First-principles data

gas-phase reaction [Y(SH)3]2 → 2 Y(SH)3
functional: a collision-limit estimate on CCSD(T)//PBE0-D3(BJ)
remark: not checked against measurements
common logarithm of an upper bound on the high-pressure-limit rate constant in s⁻¹ at 200 °C: -10.5
common logarithm of an upper bound on the high-pressure-limit rate constant in s⁻¹ at 300 °C: -5.2
common logarithm of an upper bound on the high-pressure-limit rate constant in s⁻¹ at 400 °C: -1.4